Calculated properties

Calculations on Gd3AlO (P-4m2) (at 1.5 GPa) with HSE12s yield a calculated bandgap energy of 0.00 eV.
Calculations on Hf5Hg4Al intermetallic (P4/mmm) with MS-B86bl yield a density of electronic states g(E) within roughly 0.2 eV on either side of the Fermi level of 0.823 states/eV per atom.
Calculations on VMoAlGe3 (Cm) with r2SCAN+SOC yield a density of electronic states g(E) within roughly 0.4 eV on either side of the Fermi level of 0.475 states/eV per atom.
Calculations on AlNi (C2/m) (-1.5% biaxial strain in the (001) plane) with PBEsol yield a density of electronic states g(E) within roughly 0.2 eV on either side of the Fermi level of 0.382 states/eV per atom, a strain energy of 5.683 meV per atom and an average in-plane stress (tensile positive) of -4.741 GPa.
With LDA, we obtain for sodium bismuth lead oxide (NaBiPb2O6) (C2/m) an effective mass of electrons of 0.53 m_e.
Calculations on CuSnBi (R-3m) with HISS (remark: doubtful: it relaxed to a cell whose proportions differ from the given one's by over 8%) yield an average volume per atom of 24.6 Å³/atom.
With PBEsol, we obtain for Cs4Au2PBi (Amm2) an incompressibility of 16 GPa.
Calculations on lithium platinum hydride (Li2PtH6) (Fm-3m) (ε_[110] = +2%, uniaxial) with HSE06 yield a calculated Eg (direct) of 5.545 eV, a strain energy of 0.473 meV per atom and a σ (uniaxial, tension positive) of 1.161 GPa.
Calculations on strontium zirconium nitride (SrZrN2) (I-42d) (4.5 GPa) with MACE-MPA-0 (machine-learned potential) yield an average volume per atom of 16.7 Å³/atom.
With SevenNet-l3i5 (machine-learned potential), we obtain for iron aluminum carbide (Fe5Al2C3) (R-3m) a lowest ω_opt(Γ) (< 0 if imaginary) of 56.88 1/cm.
Calculations on Na4ZnP2 (R-3m) with MACE-MPA-0 (machine-learned potential) yield an enthalpy of formation of -0.39 eV per atom.
With PBEsol+D3(BJ), we obtain for Ga4Al2P3As3 (Pm) (+2.4% uniaxial strain along [100]) a harmonic mean of the directional hole effective masses of 0.177 m_e.